{"compound": "CaTeO3", "space_group": "P21/c", "measured": "CaTeO3 (phase not stated): formation enthalpy = -1123 kJ/mol", "method": "DFT (PBEsol)", "heat of formation [eV atom⁻¹]": -2.03}
{"compound": "Fe4 Nb1 Ta1", "space_group": "P3̄m1, no. 164", "method": "DFT (PBEsol)", "remark": "doubtful", "net spin moment [μB per atom]": 0.14}
{"compound": "Sc4Ru3Pd", "space_group": "P4/mmm", "method": "GAM", "N(E) within ~0.4 eV of EF [states/eV per atom]": 0.693}
{"compound": "FeAu3F7", "space_group": "Cmmm", "method": "DFT (PBEsol)", "reflectivity R(λ = 589 nm) [%]": 9.778, "RI at 589 nm": 1.884, "k (589 nm)": 0.188, "RI at 193 nm": 1.776}
{"compound": "Ag1 Ir1 O6 Pt2", "space_group": "R3, no. 146", "method": "vdW-DF-cx", "remark": "doubtful: it includes the strain energy of another functional's geometry", "heat of formation [eV atom⁻¹]": -0.52}
{"compound": "B1 Ga1 In2 N1 P3", "space_group": "P1, no. 1", "system": "+2% equibiaxial strain in (010)", "method": "hybrid DFT (HSE06)", "V/N [A^3/atom]": 17.9}
{"compound": "Al1 Ca1 Cl5", "space_group": "C2/c, no. 15", "method": "hybrid DFT (HSE06)", "calculated Eg [eV]": 5.37}
{"compound": "C4 Hf1 Mo1 Nb2", "space_group": "C2/m, no. 12", "system": "uniaxially strained by +1.5% along [001]", "method": "MS-PBEl", "V/N [A^3/atom]": 11.3}
{"compound": "Cr1 O6 Rb1 Te1", "space_group": "P312, no. 149", "method": "DFT-LDA", "remark": "doubtful: it includes the strain energy of another functional's geometry", "heat of formation [eV atom⁻¹]": -1.68}
{"compound": "Al1 In1 Ta1 Zr1", "space_group": "P4mm, no. 99", "method": "hybrid DFT (HSE06)", "heat of formation [eV atom⁻¹]": -0.27}
{"compound": "Ge2 Mo1", "space_group": "P6₂22, no. 180", "method": "hybrid DFT (HSE06)", "remark": "doubtful: it includes the strain energy of another functional's geometry", "heat of formation [eV atom⁻¹]": -0.12}
{"compound": "Cd1 Hf4 Mg3 Ni6", "space_group": "Pm, no. 6", "method": "PET-OMat-S (machine-learned potential)", "bulk modulus B0 [GPa]": 108}
{"compound": "Al4 In1 P4 Sb1", "space_group": "Imm2, no. 44", "method": "DFT (r2SCAN)", "mass density [g/cc]": 3.382, "mean distance to the closest neighbouring atom [Å]": 2.430, "length of lattice vector a [Å]": 4.008, "lattice constant b [Å]": 4.032, "lattice constant c [Å]": 28.46, "avg. NN distance at the Sb site (4 neighbors) [Å]": 2.667}
{"compound": "TlPdF3", "space_group": "Pm-3m", "method": "DFT (PBEsol)", "bulk modulus B0 [GPa]": 84}
{"compound": "tetragonal perovskite BaTiO₃", "system": "+1.8% shear deformation between [100] and [001]", "method": "SevenNet-0 (machine-learned potential)", "strain energy Es [meV per atom]": 0.328, "τ [GPa]": 1.088}
{"compound": "Ag1 In4 Ni3", "space_group": "Im3̄m, no. 229", "method": "DFT-LDA", "N(E) within ~0.2 eV of EF [states/eV per atom]": 0.393}